{"formula": "C7H3NF2", "sg": "P-1", "xc": "r²SCAN+rVV10 shifted to the HSE06 gap", "index of refraction at 589 nm approximately perpendicular to the bc-plane": 1.45, "index of refraction at 589 nm for light polarized 19° from the c-axis": 1.84, "RI at 589 nm (vibration direction 40° from b)": 2.10}
{"formula": "ordered Cs0.5K0.5CoCl4", "sg": "P-1, triclinic", "xc": "r²SCAN+U+rVV10 shifted to the HSE06 gap", "RI at 589 nm (vibration direction 55° from b)": 1.88, "index of refraction at 589 nm for light polarized 37° from the c-axis": 1.91, "RI at 589 nm (vibration direction 48° from b)": 1.92}
{"formula": "12R-lead iodide", "xc": "r²SCAN+rVV10 shifted to the HSE06 gap", "refractive index for 589 nm light polarised normal to the c axis": 2.67, "nc(589 nm)": 2.61, "measured": "PbI2 (P-3m1): refractive index = 2.8 (at 589 nm, in the basal plane), refractive index = 2.13 (at 589 nm, along c)"}
{"formula": "AlY3S6", "sg": "Cmc21, orthorhombic", "xc": "r²SCAN shifted to the HSE06 gap", "refractive index na at 589 nm": 2.50, "refractive index nb at 589 nm": 2.44, "nc(589 nm)": 2.48}
{"formula": "ZnSr2Te3", "sg": "Pnma, orthorhombic", "xc": "r²SCAN+rVV10 shifted to the HSE06 gap", "refractive index na at 589 nm": 2.84, "refractive index nb at 589 nm": 2.82, "nc(589 nm)": 2.84}
{"formula": "HfGa5Y3O14", "sg": "P321, trigonal", "xc": "r²SCAN shifted to the HSE06 gap", "refractive index for 589 nm light polarised normal to the c axis": 1.89, "nc(589 nm)": 1.94}
{"formula": "gallium molybdate (Ga2Mo3O12)", "sg": "Pbcn, orthorhombic", "xc": "r²SCAN shifted to the HSE06 gap", "refractive index na at 589 nm": 1.93, "refractive index nb at 589 nm": 1.94, "nc(589 nm)": 1.94}
{"formula": "IrGaSe3", "sg": "P21/m, monoclinic", "xc": "r²SCAN+rVV10 shifted to the HSE06 gap", "n(589 nm) at 41° from the a axis": 3.49, "refractive index nb at 589 nm": 3.63, "index of refraction at 589 nm for light polarized 48° from the c-axis": 4.07}
{"formula": "KNO2", "sg": "P21/c", "xc": "r²SCAN shifted to the HSE06 gap", "index of refraction at 589 nm for light polarized 32° from the c-axis": 1.37, "refractive index nb at 589 nm": 1.51, "n(589 nm) at 49° from the a axis": 1.65, "measured": "KNO2 (R-3m): refractive index = 1.466 (at 589 nm, in the basal plane)"}
{"formula": "Nb3WP6O24", "sg": "R3, rhombohedral", "xc": "r²SCAN+U shifted to the HSE06 gap", "refractive index for 589 nm light polarised normal to the c axis": 1.88, "nc(589 nm)": 1.85}
{"formula": "VNaP2Se6", "sg": "C2, monoclinic", "xc": "r²SCAN+rVV10 shifted to the HSE06 gap", "index of refraction at 589 nm for light polarized 11° from the c-axis": 2.54, "n(589 nm) at 28° from the a axis": 2.80, "refractive index nb at 589 nm": 3.11}
{"formula": "InFeNa2O4", "sg": "P2/m, monoclinic", "xc": "r²SCAN+U shifted to the HSE06 gap", "refractive index at 589 nm normal to the ab plane": 1.88, "refractive index na at 589 nm": 2.03, "refractive index nb at 589 nm": 2.05}